| Formula | Symmetry | Theory | Result |
|---|---|---|---|
| V3(PO4)2 | P21/c | DFT-HSE06 | computed band gap 3.9 eV |
| monoclinic silver zinc aluminum telluride AgZnAlTe$_{3}$ | Cm, #8 | r2SCAN+rVV10 | computed least direct gap 1.20 eV |